Calculated properties

dielectric-dependent range-separated hybrid r2SCAN predicts that a vacancy of P beside a vacancy of P across the layer in free-standing monolayer phosphorene has a favored charge state with the Fermi energy at the gap centre of 0.00 e, a most positive stable charge state of 0.00 e and a minimum stable charge state of -1 e.